crystal & symmetry & system & functional & remark & log10 of the defect's own diffusion coefficient in cm²/s at 300 °C (along a) \\
\hline
orthorhombic Al$_{6}$Re & Cmcm & missing aluminum atom & PBEsol + transition-state theory with r2SCAN vibrations & the same calculation in r2SCAN missed its lab check on diffusion in compounds & -8.9 \\